Calculated properties

Cu4O3 (I4_1/amd) was studied in Boltzmann equation in r2SCAN+U, where its κC/(κP + κC) at T = 300 K (r2SCAN+U phonon BTE) equals 2.40 % and its r2SCAN+U BTE mode-averaged phonon linewidth normalized by frequency at 300 K equals 1.01 %.
MoK3O4 (P-1) was studied in Boltzmann equation in r2SCAN+U, where its κC/(κP + κC) at T = 300 K (r2SCAN+U phonon BTE) equals 24.17 % and its r2SCAN+U BTE mode-averaged phonon linewidth normalized by frequency at 300 K equals 4.54 %.
Within Boltzmann equation in r2SCAN+U, MnMgF4 (P2_1/c) is found to have a κC/(κP + κC) at T = 300 K (r2SCAN+U phonon BTE) of 8.55 % and a r2SCAN+U BTE mode-averaged phonon linewidth normalized by frequency at 300 K of 2.36 %.
Within Boltzmann equation in r2SCAN+U, VHfO4 (C2/m) is found to have a κC/(κP + κC) at T = 300 K (r2SCAN+U phonon BTE) of 4.35 % and a mean relative phonon linewidth at 300 K (r2SCAN+U) of 2.3 %.
VMgO2 (R-3m) was studied in Boltzmann equation in r2SCAN+U, where its κC/(κP + κC) at T = 300 K (r2SCAN+U phonon BTE) equals 0.94 % and its r2SCAN+U BTE mode-averaged phonon linewidth normalized by frequency at 300 K equals 0.57 %.
MoSmO3 (Cmcm) was studied in Boltzmann equation in r2SCAN+U, where its κC/(κP + κC) at T = 300 K (r2SCAN+U phonon BTE) equals 2.00 % and its mean relative phonon linewidth at 300 K (r2SCAN+U) equals 1.3 %.
Within Boltzmann equation in r2SCAN+U, Cu2Sr4O7 (P2_1/c) is found to have a κC/(κP + κC) at T = 300 K (r2SCAN+U phonon BTE) of 10.00 %, a ratio of the largest to the smallest principal lattice thermal conductivity at 300 K in r2SCAN with a Hubbard U correction of 1.3, a r2SCAN+U phonon thermal conductivity at 300 K in the direction of poorest heat conduction of 3.31 W/m-K, a mean relative phonon linewidth at 300 K (r2SCAN+U) of 2.9 % and a Tr(κph)/3 at 300 K from the phonon Boltzmann equation at the r2SCAN+U level of 3.77 W/m-K.
Within Boltzmann equation in r2SCAN+U, Sc2Co2Ca5O12 (C2) is found to have a κC/(κP + κC) at T = 300 K (r2SCAN+U phonon BTE) of 13.35 % and a mean relative phonon linewidth at 300 K (r2SCAN+U) of 2.0 %.